First-principles data

PET-OMAD-S (machine-learned potential) run on YAu8Al2 (space group C2/m, monoclinic) finished: mean atomic volume = 17.6 Å3/atom
PET-MAD-S 1.6 (machine-learned potential) run on Ca2AuGe2 (space group C2/m, monoclinic) finished: mean atomic volume = 22.8 Å3/atom